Calculated properties

compound & symmetry & system & theory & remark & result \\
\hline
orthorhombic aluminium titanate & Pnnm & - & r²SCAN & doubtful & orientationally averaged effective hole mass (harmonic average) 4.086 mₑ \\
YGaI2Cl2 & P-1 & +1% biaxial strain in the (001) plane & rVV10 & - & orientationally averaged effective hole mass (harmonic average) 0.759 mₑ; E_strain 0.495 meV atom⁻¹; half-trace of the in-plane stress tensor (compression negative) 0.210 GPa \\
MgHg2Te3 & Cc & - & TM & - & orientationally averaged effective hole mass (harmonic average) 0.152 mₑ \\
tetragonal Na2LiPSe4 & I-4 & - & mBJ & - & orientationally averaged effective hole mass (harmonic average) 1.196 mₑ; median photon energy hν for optical transitions 7.166 eV \\
CdI2-type silicon disulfide & P-3m1 & applied [0001]–[11-20] shear of +2.25% & vdW-DF2 & doubtful & orientationally averaged effective hole mass (harmonic average) 1.165 mₑ \\
trigonal CsHgGaF6 & P312 & - & r²SCAN & doubtful: two programs disagree under PBEsol & orientationally averaged effective hole mass (harmonic average) 8.918 mₑ \\
orthorhombic C6H2Br2N2O & P212121 & - & r2SCAN+D3(BJ)-ATM & - & orientationally averaged effective hole mass (harmonic average) 5.164 mₑ \\
monoclinic C6H4BBrO2 & C2/c & - & HSE06+D3 & doubtful & orientationally averaged effective hole mass (harmonic average) 2.829 mₑ \\
orthorhombic CH2ClI & Pna21 & - & r2SCAN+D4 & - & orientationally averaged effective hole mass (harmonic average) 2.711 mₑ \\
C6H5IN2 & P-1 & - & r2SCAN+D3(BJ) & doubtful & orientationally averaged effective hole mass (harmonic average) 3.498 mₑ \\
orthorhombic CsKS & Pnma & - & MS-PBEl & - & orientationally averaged effective hole mass (harmonic average) 2.134 mₑ \\
K4Au2PBi & Amm2 & +2% uniaxial strain along [100], other dimensions held & LMBJ & doubtful & orientationally averaged effective hole mass (harmonic average) 1.925 mₑ \\
orthorhombic Cd2Hg2SSe2Te & Amm2 & - & HSE & doubtful: the gap is so narrow that the bands may be inverted & orientationally averaged effective hole mass (harmonic average) 0.104 mₑ \\
monoclinic Mg2LuSbO6 & C2/m & - & mBJ & doubtful & orientationally averaged effective hole mass (harmonic average) 1.924 mₑ \\
triclinic C7H3ClN2O2 & P-1 & pressurized to 3 GPa & rVV10 & doubtful & orientationally averaged effective hole mass (harmonic average) 2.958 mₑ \\
orthorhombic Sr2Ca2SiGe & Imma & - & WC & - & orientationally averaged effective hole mass (harmonic average) 0.332 mₑ \\
rhombohedral Zn3InAlSe6 & R3 & (0001) biaxial strain, ε = -1.5% & LDA & - & orientationally averaged effective hole mass (harmonic average) 0.660 mₑ \\
fergusonite LuNbO4 & C2/c & +1% uniaxial strain along [010] & r2SCAN+SOC & - & orientationally averaged effective hole mass (harmonic average) 1.887 mₑ; E_strain 0.765 meV atom⁻¹; tension-positive uniaxial stress 2.054 GPa \\
β-CuCNS & R3m & uniaxial strain ∥ [11-20]: -1.6% & GLLB-SC & - & orientationally averaged effective hole mass (harmonic average) 0.726 mₑ \\
orthorhombic In2O2ClBr & Pmm2 & - & rev-vdW-DF2 & doubtful & orientationally averaged effective hole mass (harmonic average) 0.926 mₑ \\
chalcopyrite AGS & I-42d & - & r²SCAN & - & orientationally averaged effective hole mass (harmonic average) 0.532 mₑ \\
monoclinic K4Pb4As2SbP & Cm & - & r²SCAN & - & orientationally averaged effective hole mass (harmonic average) 0.479 mₑ \\
ZnMgSe2 & Cm & Cm order & r²SCAN & - & orientationally averaged effective hole mass (harmonic average) 0.433 mₑ; energy relative to the ordered Pmc21 structure 2.319 meV atom⁻¹ \\
tetragonal CsRb2ReO4 & I-42m & - & GGA-PBEsol & doubtful & orientationally averaged effective hole mass (harmonic average) 2.692 mₑ \\
M-type lutetium tantalate & - & (001) biaxial strain, ε = +0.5% & SOGGA11 & - & orientationally averaged effective hole mass (harmonic average) 2.032 mₑ \\
monoclinic Ba2Sr2TiGeS8 & Pm & - & GGA-PBEsol & doubtful & orientationally averaged effective hole mass (harmonic average) 0.785 mₑ \\
orthorhombic Ca2ZrSnO6 & Pmm2 & - & GGA-PBEsol & doubtful & orientationally averaged effective hole mass (harmonic average) 1.593 mₑ \\
monoclinic MgZn2Cl6 & C2/m & (001) biaxial strain, ε = -0.75% & vdW-DF-cx & doubtful & orientationally averaged effective hole mass (harmonic average) 1.132 mₑ \\
monoclinic KAsH4 & C2 & - & GGA-PBEsol & - & orientationally averaged effective hole mass (harmonic average) 0.411 mₑ; Hill shear modulus 6.72 GPa; modulus of elasticity (Hill average) 16.91 GPa; Poisson's ratio (Voigt–Reuss–Hill average) 0.258; polycrystalline longitudinal sound velocity 3.016 km s⁻¹ \\
rhombohedral Al3VO7 & R3m & cell parameters taken from Ga3VO7 & GGA-PBEsol & - & orientationally averaged effective hole mass (harmonic average) 2.229 mₑ \\
orthorhombic MgCd5Se6 & C222 & - & GGA-PBEsol & - & orientationally averaged effective hole mass (harmonic average) 0.205 mₑ \\
rhombohedral LaAlGa2O6 & R-3 & - & r²SCAN & - & orientationally averaged effective hole mass (harmonic average) 1.634 mₑ \\